Simulation summary

Task: estimate the r²SCAN result for a configurationally random alloy of Lu2Ru1.5Ti0.5O7 [Fd-3m, cubic].
Answer: mean sizes of spin moments in atomic spheres (Ru) 1.18 μB

Q: What does r²SCAN give for a configurationally random alloy of HfxCr1−xO2 (x = 0.75) [P21/c, monoclinic]?
A: The mean sizes of spin moments in atomic spheres (Cr) is 1.70 μB.